Simulation summary

triclinic V3S5 [P1] by r2SCAN → stiffness coefficient c45 -1.1 GPa, stiffness coefficient c46 0.2 GPa, stiffness coefficient c56 12.4 GPa
monoclinic LaY2ScS4 [P2/m] by r2SCAN → stiffness coefficient c44 74.2 GPa, stiffness coefficient c55 74.8 GPa, stiffness coefficient c66 49.5 GPa, stiffness coefficient c15 -34.6 GPa, stiffness coefficient c25 33.8 GPa, stiffness coefficient c35 0.1 GPa
Ba5Mg4Ga [P4/mmm] by r2SCAN → stiffness coefficient c11 27.8 GPa, stiffness coefficient c12 12.8 GPa, stiffness coefficient c13 14.2 GPa, stiffness coefficient c33 26.2 GPa, stiffness coefficient c44 19.0 GPa, stiffness coefficient c66 17.8 GPa
orthorhombic AgCuS [Cmcm] by r2SCAN → stiffness coefficient c11 120 GPa, stiffness coefficient c12 69.0 GPa, stiffness coefficient c13 29.4 GPa, stiffness coefficient c22 103 GPa, stiffness coefficient c23 22.1 GPa, stiffness coefficient c33 53.8 GPa
orthorhombic La3YNi4 [Pmm2] by r2SCAN → stiffness coefficient c44 28.6 GPa, stiffness coefficient c55 15.1 GPa, stiffness coefficient c66 17.3 GPa
monoclinic La2PdAu2 [C2/m] by r2SCAN → stiffness coefficient c44 25.9 GPa, stiffness coefficient c55 27.9 GPa, stiffness coefficient c66 19.2 GPa, stiffness coefficient c15 15.8 GPa, stiffness coefficient c25 11.5 GPa, stiffness coefficient c35 8.7 GPa
triclinic Sr3Ru2O9 [P-1] by r2SCAN → stiffness coefficient c11 136 GPa, stiffness coefficient c12 37.6 GPa, stiffness coefficient c13 56.4 GPa, stiffness coefficient c22 48.2 GPa, stiffness coefficient c23 37.0 GPa, stiffness coefficient c33 133 GPa
orthorhombic Sc7Rh2S2 [Imm2] by r2SCAN → stiffness coefficient c11 148 GPa, stiffness coefficient c12 75.7 GPa, stiffness coefficient c13 67.9 GPa, stiffness coefficient c22 162 GPa, stiffness coefficient c23 61.9 GPa, stiffness coefficient c33 124 GPa
rhombohedral SrScS2 [R-3m] by r2SCAN → stiffness coefficient c11 134 GPa, stiffness coefficient c12 36.0 GPa, stiffness coefficient c13 51.6 GPa, stiffness coefficient c33 136 GPa, stiffness coefficient c44 66.1 GPa, stiffness coefficient c14 19.5 GPa
monoclinic Ba8IrAu2 [C2/m] by r2SCAN → stiffness coefficient c44 8.6 GPa, stiffness coefficient c55 10.2 GPa, stiffness coefficient c66 7.4 GPa, stiffness coefficient c15 0.8 GPa, stiffness coefficient c25 0.4 GPa, stiffness coefficient c35 1.7 GPa
monoclinic LaY2Ni4Zn2 [C2/m] by r2SCAN → stiffness coefficient c46 8.9 GPa
monoclinic La3Ni2Au2 [C2/m] by r2SCAN → stiffness coefficient c46 -2.2 GPa
Ti2PdZn3 [Fmmm] by r2SCAN → stiffness coefficient c11 134 GPa, stiffness coefficient c12 86.2 GPa, stiffness coefficient c13 83.9 GPa, stiffness coefficient c22 246 GPa, stiffness coefficient c23 89.1 GPa, stiffness coefficient c33 251 GPa
monoclinic Li5BiO5 [C2/m] by r2SCAN → stiffness coefficient c44 50.0 GPa, stiffness coefficient c55 40.7 GPa, stiffness coefficient c66 70.3 GPa, stiffness coefficient c15 4.8 GPa, stiffness coefficient c25 14.5 GPa, stiffness coefficient c35 -12.2 GPa
ZnMnP2O7 [P-1] by r2SCAN+U → stiffness coefficient c24 -6.9 GPa, stiffness coefficient c25 3.0 GPa, stiffness coefficient c26 -4.3 GPa, stiffness coefficient c34 -9.5 GPa, stiffness coefficient c35 15.7 GPa, stiffness coefficient c36 -15.0 GPa
Zr6FeAg2 [P-62m] by r2SCAN → stiffness coefficient c11 143 GPa, stiffness coefficient c12 83.7 GPa, stiffness coefficient c13 83.3 GPa, stiffness coefficient c33 138 GPa, stiffness coefficient c44 28.6 GPa
Bi3MgZn2O8 [P-1] by r2SCAN → stiffness coefficient c45 -0.2 GPa, stiffness coefficient c46 -9.9 GPa, stiffness coefficient c56 3.4 GPa
Sn2Se2S [Cmc21] by r2SCAN+rVV10 (remark: elastically unstable) → stiffness coefficient c44 -4.8 GPa, stiffness coefficient c55 10.4 GPa, stiffness coefficient c66 25.8 GPa
triclinic MnV(PO4)2F2 [P-1] by r2SCAN+U → stiffness coefficient c11 155 GPa, stiffness coefficient c12 13.4 GPa, stiffness coefficient c13 24.7 GPa, stiffness coefficient c22 168 GPa, stiffness coefficient c23 36.0 GPa, stiffness coefficient c33 102 GPa
tetragonal Ca4In2O [I41/amd] by r2SCAN → stiffness coefficient c11 91.9 GPa, stiffness coefficient c12 22.8 GPa, stiffness coefficient c13 31.4 GPa, stiffness coefficient c33 83.4 GPa, stiffness coefficient c44 45.9 GPa, stiffness coefficient c66 43.0 GPa
ZrTeS [R3m] by r2SCAN+rVV10 → stiffness coefficient c11 96.7 GPa, stiffness coefficient c12 23.2 GPa, stiffness coefficient c13 11.3 GPa, stiffness coefficient c33 30.8 GPa, stiffness coefficient c44 5.4 GPa, stiffness coefficient c14 -1.0 GPa
triclinic Mg2Pd8Pt3 [P-1] by r2SCAN → stiffness coefficient c11 286 GPa, stiffness coefficient c12 134 GPa, stiffness coefficient c13 116 GPa, stiffness coefficient c22 250 GPa, stiffness coefficient c23 138 GPa, stiffness coefficient c33 269 GPa
Ta3Pt4 [I4/mmm] by r2SCAN → stiffness coefficient c11 323 GPa, stiffness coefficient c12 263 GPa, stiffness coefficient c13 188 GPa, stiffness coefficient c33 400 GPa, stiffness coefficient c44 120 GPa, stiffness coefficient c66 162 GPa
triclinic Fe4Te3Se [P1] by r2SCAN+rVV10 → stiffness coefficient c11 64.3 GPa, stiffness coefficient c12 10.8 GPa, stiffness coefficient c13 13.4 GPa, stiffness coefficient c22 28.0 GPa, stiffness coefficient c23 10.1 GPa, stiffness coefficient c33 64.4 GPa
MnC6N2H4Br2 [P21] by r2SCAN+rVV10 → stiffness coefficient c44 17.1 GPa, stiffness coefficient c55 3.0 GPa, stiffness coefficient c66 3.8 GPa, stiffness coefficient c15 0.2 GPa, stiffness coefficient c25 -0.5 GPa, stiffness coefficient c35 -0.9 GPa
La4InSi3 [Pmm2] by r2SCAN → stiffness coefficient c44 36.1 GPa, stiffness coefficient c55 29.9 GPa, stiffness coefficient c66 65.6 GPa
rhombohedral LaMg2Au2Sn2 [R-3m] by r2SCAN → stiffness coefficient c11 159 GPa, stiffness coefficient c12 52.1 GPa, stiffness coefficient c13 39.9 GPa, stiffness coefficient c33 101 GPa, stiffness coefficient c44 25.5 GPa, stiffness coefficient c14 29.4 GPa
orthorhombic PdTeSe [Pmn21] by r2SCAN → stiffness coefficient c44 22.5 GPa, stiffness coefficient c55 21.1 GPa, stiffness coefficient c66 11.4 GPa
triclinic C12H32Cl2MgN4O6 [P-1] by r2SCAN+rVV10 → stiffness coefficient c11 21.9 GPa, stiffness coefficient c12 7.9 GPa, stiffness coefficient c13 9.9 GPa, stiffness coefficient c22 28.9 GPa, stiffness coefficient c23 8.1 GPa, stiffness coefficient c33 25.6 GPa
monoclinic Na3Cu2SbO6 [C2/m] by r2SCAN → stiffness coefficient c46 13.0 GPa
orthorhombic SrCaMgSbP [Cmc21] by r2SCAN+rVV10 → stiffness coefficient c11 98.9 GPa, stiffness coefficient c12 32.0 GPa, stiffness coefficient c13 30.3 GPa, stiffness coefficient c22 70.4 GPa, stiffness coefficient c23 24.1 GPa, stiffness coefficient c33 64.9 GPa
MoB2O6 [C2] by r2SCAN → stiffness coefficient c46 -17.1 GPa